First-principles data

Crystal  Space group  Case  Theory  Result
orthorhombic MgGa2SiAs4  I2_12_12_1, orthorhombic  -  r²SCAN+rVV10  E_form -0.4 eV per atom
monoclinic CsZnInTe3  C2/c, monoclinic  temperature: 300  r²SCAN+rVV10  c-axis lattice thermal conductivity at 300 K from the Boltzmann transport equation with r2SCAN 0.26 W m⁻¹ K⁻¹
monoclinic Sc2HfS5  C2/m, monoclinic  temperature: 300, mass of: Sc, mass: 175.0  Boltzmann equation in r²SCAN+rVV10, with Sc's mass set to 175  directionally averaged κ_L at 300 K from the r2SCAN phonon BTE with one element's mass altered 5.71 W m⁻¹ K⁻¹; largest eigenvalue of κ_lat (r2SCAN, phonon BTE, T = 300 K, one element's mass altered) 8.26 W m⁻¹ K⁻¹; minimum over directions of the lattice thermal conductivity κ_l at 300 K from r2SCAN Boltzmann transport with mass substitution on one element 2.66 W m⁻¹ K⁻¹; ratio of κ_ph along the most conductive direction to that along the least conductive at 300 K with one element assigned a different mass (Boltzmann transport, r²SCAN meta-GGA) 3.11; direction-averaged κ_L at 300 K without isotope scattering (r2SCAN phonon BTE, modified atomic mass for one element) 5.73 W m⁻¹ K⁻¹; average phonon linewidth-to-frequency ratio at 300 K from the r2SCAN Boltzmann transport equation with the mass of one element modified 2.00 %
trigonal ZrTi4Mo  P-3m1, trigonal  -  DFT-r2SCAN  V/N 18 Å3/atom
orthorhombic HfNb5InSb  Pmm2, orthorhombic  -  DFT-PBEsol  E_form -0.2 eV per atom
hexagonal Ni6Si2B  P-62m, hexagonal  (20-21) surface, no spin  DFT-PBEsol  surface energy 2.3 J m⁻²
Si7Se12S2  I-4  -  DFT-HSE06  calculated E_g (direct) 3.65 eV; ρ 2.15 g/cm^3; energy above the convex hull of competing phases 18 meV/atom
zinc-blende AlSb  -  carriers: electrons  full matrix elements in PBEsol, on HSE06's bands  electron mobility μ_e (full matrix elements) 350 cm² V⁻¹ s⁻¹
rhombohedral Ga2AlO4  R3m, rhombohedral  -  DFT-r2SCAN  compression modulus 143 GPa
trigonal RaCa2Sn3Te3O18  P312, trigonal  temperature: 300  DFT-r2SCAN  c-axis lattice thermal conductivity at 300 K from the Boltzmann transport equation with r2SCAN 2.21 W m⁻¹ K⁻¹
trigonal Li2ZnSeS  P3m1, trigonal  -  TASK  calculated difference between the minimum direct gap and the fundamental gap with the TASK functional 0.00 eV
trigonal TlMoO4  P-3m1, trigonal  -  DFT-PBEsol  V/N 19 Å3/atom